DFT results

With DD-r2SCAN, we obtain for Ga on the P site (GaP) in 3C-gallium(III) phosphide (spin-polarized, total moment 2 μB at charge state 0 and 1 μB at charge state -1) (remark: the spin is unsure; the carrier changes its orbital on the way; such barriers missed their lab check, and real ones can be far lower) a Marcus barrier for conduction-band electron capture by the 0 charge state of 1.44 eV and an Eb (Marcus), hole capture, q = -1 of 0.35 eV. Calculations on tetragonal (P42/nmc) ZrO₂:Y,H with Y at a cation-site fraction of 6.25% and H at an anion-site fraction of 3.12% (fully relaxed, single Zr₃₀Y₂O₆₂H₂ SQS) with GGA-PBEsol (remark: the same calculation in r2SCAN+rVV10 missed its lab check) yield an energy relative to the polar orthorhombic Pca2_1 phase of 16.8 meV per formula unit. Calculations on a Ru substitutional on Si (RuSi) in zinc-blende silicon carbide (3C polytype, charge +1, spin 1/2, about D2d symmetry, nucleus: Si with 4 C at 1.88 to 1.89 Å, 5.35 Å from the atom with the most spin, mean of 4 alike) with HSE06 hybrid DFT yield a Voronoi atomic spin population ρ of 0.001 electrons. Calculations on Tc on Hf's site in monoclinic HfO2 [P21/c] (charge 0, spin 3/2, about C1 symmetry, nucleus: Tc with 6 O at 1.93 to 2.16 Å, part of the defect and with the most spin) with HSE06 hybrid DFT (remark: transition-metal guests' couplings missed their lab check; the orbital term is left out, and may be large) yield a smallest-magnitude principal component of the technetium-99 hyperfine interaction of -328 MHz, a principal value of A(⁹⁹Tc) second largest in magnitude of -346 MHz, a largest-magnitude principal value of the ⁹⁹Tc hyperfine tensor of -358 MHz and a core-polarization correction to a_iso(⁹⁹Tc) of -80.4 MHz. Calculations on the band of the C-H stretch of CH3 bonded to N (the higher in wavenumber of 2 such; 2 modes per cell) at the reacting site before the step SiMe3* → SiMe2* + Me* (earlier: SiMe3(NMe2) dissociates at its bond to NMe2) on bare Ir(111) (1.0 nm² cell) with GGA-PBEsol yield an avg. bond length (stretching bonds) of 1.107 Å. With GGA-PBEsol, we obtain for the band of the Si-O stretch of OH bonded to Hf and Si (one mode per cell) at the reacting site after the step Ta-O-H* + HfCl4 → Ta-O-HfCl3* + HCl (earlier: TaCl5 binds at O-H and loses Cl as HCl, then H2O replaces the grafted group's Cl with OH, releasing HCl (four times)) on α-cristobalite SiO₂(101) surface with 4.9 single silanol groups per nm² (cell area 1.6 nm²) (remark: such values missed their lab check in r2SCAN+rVV10; the product may have lower forms) a wave number (harmonic) of 857 cm-1. Calculations on Al(CH3)2Cp adsorbed on Al/Cu-terminated θ-CuAl2(101) with detailed balance with unit sticking on r2SCAN+rVV10//rev-vdW-DF2 (remark: the same calculation in rev-vdW-DF2 missed its lab check on binding energies) yield a log10 of the desorption rate constant in s⁻¹ at 200 °C of 2.9, a log10 of the desorption rate constant in s⁻¹ at 300 °C of 5.4 and a log10 of the desorption rate constant in s⁻¹ at 400 °C of 7.2. With HSE06 hybrid DFT, we obtain for Ag on Zn's site next to Na on Zn's site in wurtzite ZnO [P63mc] (charge 0, spin 1, about Cs symmetry, nucleus: O with 3 Zn at 1.96 to 1.97 Å and 1 Ag at 2.13 Å, 2.13 Å from the atom with the most spin) an oxygen-17 hyperfine interaction tensor eigenvalue closest to zero of -4.88 MHz, a ¹⁷O principal hyperfine coupling constant (middle by magnitude) of 5.12 MHz, a ¹⁷O A-tensor eigenvalue of largest magnitude of -8.69 MHz and a core-polarisation term of the isotropic ¹⁷O HFCC of 5.92 MHz. With HSE06 hybrid DFT, we obtain for La on Hf's site next to P on Si's site in HfSiO4 [I41/amd] (charge +1, spin 1/2, about C2v symmetry, nucleus: O with 1 Si at 1.61 Å and 2 Hf at 2.09 to 2.34 Å, 4.18 Å from the atom with the most spin, mean of 2 alike) an oxygen-17 hyperfine interaction tensor eigenvalue closest to zero of 5.46 MHz, a ¹⁷O principal hyperfine coupling constant (middle by magnitude) of 5.77 MHz, a ¹⁷O A-tensor eigenvalue of largest magnitude of -33.9 MHz and a core-polarisation term of the isotropic ¹⁷O HFCC of 11.2 MHz. With r2SCAN meta-GGA, we obtain for gallium antimonide [F-43m] (stretched along [211], otherwise unconstrained) an E_strain at tensile strain ε = 1% of 0.8 meV/atom, an E_strain at tensile strain ε = 2.5% of 4.8 meV/atom, an E_strain at tensile strain ε = 5% of 18.9 meV/atom, an E_strain at tensile strain ε = 7.5% of 41.2 meV/atom, an E_strain at tensile strain ε = 10% of 70.2 meV/atom and an E_strain at tensile strain ε = 12.5% of 104.7 meV/atom. Calculations on NO on the (110) surface of molybdenum precovered with 2.7 CH₂CHCH₂ species per nm² (surface cell area 1.12 nm²) with rev-vdW-DF2 yield a shortest N–Mo bond length between adsorbate and surface of 1.99 Å, a shortest O–Mo bond length between adsorbate and surface of 2.06 Å and a N–O bond distance in the adsorbate of 1.48 Å. Calculations on an O atom (bonded to 1 In and 2 Ga; to 1 In and 3 Ga without the defect; 3.28 Å from the defect) at interstitial H (charge +1; as a hydroxyl; nearest metals Ga at 2.4 Å, Ga at 2.6 Å, Ga at 2.9 Å, Ga at 2.9 Å and In at 3.1 Å) in amorphous oxide of In and Ga in the atomic ratio 1:5 with r2SCAN meta-GGA (remark: not checked against measurements; a learned potential made the glass; includes a lasting rearrangement of the glass; without the cell's charged background, about 0.2 eV higher per unit of positive charge; with the core hole its sign may differ) yield an initial-state O 1s core-level binding energy shift relative to the O average in the defect-free film of -0.16 eV and an initial-state O 1s core-level binding energy shift relative to the same atom in the defect-free structure of -0.28 eV. Calculations on a Ga atom (bonded to 4 O; 2.44 Å from the defect) at an O vacancy (charge 0; the missing O was bonded to 2 In and 1 Ga; nearest metals In at 1.4 Å, In at 2.3 Å, Ga at 2.4 Å, In at 3.1 Å and Zn at 3.2 Å) in amorphous InGaZnO₄ generated with a cooling rate of 3 K/ps with HSE06 on r2SCAN geometries (remark: such values missed their lab check; a learned potential made the glass) yield a C_Q(⁷¹Ga) of -29.7 MHz. With HSE06 hybrid DFT, we obtain for a Si vacancy near the interface of SiO2 on 4H-SiC(1-100) (5.5 Å into the 4H-SiC from interface 1, at a site bonded to 4 C) (remark: one site in one model; this method missed its lab check) a (-2/-3) charge transition level above the VBM of amorphous SiO₂ of 5.08 eV and a CTL (-2/-3) depth below the a-SiO₂ CBM of 2.40 eV. Calculations on a Ga atom (bonded to 4 O; 2.97 Å from the defect) at interstitial H (charge -1; as H on metal; nearest metals Ga at 1.5 Å, Ga at 2.4 Å, Ga at 2.6 Å, Ga at 3.0 Å and Ga at 3.1 Å) in amorphous oxide of Ga and Zn in the atomic ratio 5:1 with HSE06 on r2SCAN geometries (remark: such values missed their lab check; a learned potential made the glass; usually not the lowest form at this charge) yield a C_Q(⁷¹Ga) of 11.3 MHz. Calculations on an O atom (bonded to 1 In and 3 Zn; 3.08 Å from the defect) at an O vacancy holding one H (charge +1; as H on metal; the missing O was bonded to 1 In and 3 Zn; nearest metals Zn at 2.0 Å, Zn at 2.1 Å, In at 2.4 Å, Zn at 2.8 Å and Zn at 3.4 Å) in amorphous In-Zn oxide (In:Zn = 1:3) with r2SCAN meta-GGA (remark: not checked against measurements; a learned potential made the glass; without the cell's charged background, about 0.2 eV higher per unit of positive charge; with the core hole its sign may differ) yield an initial-state O 1s core-level binding energy shift relative to the O average in the defect-free film of 0.03 eV and an initial-state O 1s core-level binding energy shift relative to the same atom in the defect-free structure of 0.24 eV.